Within PBE0, a Si_Hf-La_Hf pair in monoclinic HfO2 (remark: the host may rearrange around La_Hf–Si_Hf(+2)) is found to have a (0/2+) charge transition level above the VBM of 0.71 eV.
The O_S defect in monoclinic BaS2 (C2/c, monoclinic) was studied in r²SCAN+rVV10 with HSE06 band edges (remark: further charges may be stable), where its (0/+) charge transition level above the VBM equals 0.61 eV and its (0/+) charge transition level below the CBM equals 2.10 eV.
Cu vacancy in Cu2CdSiSe3S (Cm) (in the growth that favours it most) was studied in r²SCAN with HSE06 band edges, where its formation energy (charge 0, Fermi level at VBM) equals 0.95 eV and its formation energy (charge -1, Fermi level at VBM) equals 1.02 eV.
Within r2SCAN, a dilute Pt solute in BaIr2Al9 (P6/mmm) (remark: it replaces Ir) is found to have a ΔH_sol at saturation of 0.08 eV and a volume change of 1.0 Å³ per solute atom.
the (20-1) monoclinic Ti3Se4 surface (C2/m, monoclinic) (top layer Se, then Se and Ti) was studied in r2SCAN, where its average surface stress (f_xx + f_yy)/2 (positive in tension) equals 0.8 N/m.
The N_O defect in hexagonal ZnO (P6_3mc, hexagonal) (site 2b at 1/3 2/3 0.96, in the growth that favours it most) was studied in r²SCAN with HSE06 band edges (remark: further charges may be stable), where its ΔH_f (E_F = E_VBM + E_g/2) equals 2.35 eV.
The V_O defect in CaFe2O4-type Y2SrO4 (site 4c at 0.49 0.25 0.28) was studied in r²SCAN with HSE06 band edges (remark: further charges may be stable), where its (+/2+) charge transition level above the VBM equals 3.01 eV, its (+/2+) charge transition level below the CBM equals 2.29 eV, its (0/+) charge transition level above the VBM equals 4.29 eV and its (0/+) charge transition level below the CBM equals 1.02 eV.
Within HSE06, a Si_Ga-S_O pair in monoclinic Ga2O3 (remark: S_O–Si_Ga(+7) may not be converged; the host may rearrange around S_O–Si_Ga(+7)) is found to have a metastable (6+/7+) charge transition level above the VBM of 0.93 eV and a metastable (6+/7+) charge transition level below the CBM of 3.25 eV.